DFT results

* SrO3 (Aea2): r2SCAN with HSE06 band edges (remark: only lower bounds) p-type doping limit above the VBM -0.58 eV
* Na2UO2(P2O7) (Pna2_1): r2SCAN with HSE06 band edges (remark: only lower bounds) p-type doping limit above the VBM 1.41 eV